Computed values

Cu2KRbH4 (F-43m, no. 216) by DFT-HSE06 -> lattice constant a 7.754 Å, density 3.643 g/cm³, mean distance to the nearest neighbour 2.062 Å
TaPt6Sn (P4/mmm) by TM -> density of states within about 0.2 eV of the Fermi level 0.516 states/eV per atom
RhCrTi2 (P4/mmm, no. 123) by DFT-r2SCAN -> density of states within about 0.2 eV of the Fermi level 0.726 states/eV per atom, mean Fermi velocity 3.300 10⁵ m/s
TaZr5Ge4 (P4/m, no. 83) by DFT-PBEsol (remark: doubtful: the k-mesh, or the interpolation on it, may be too coarse) -> density of states within about 0.2 eV of the Fermi level 0.653 states/eV per atom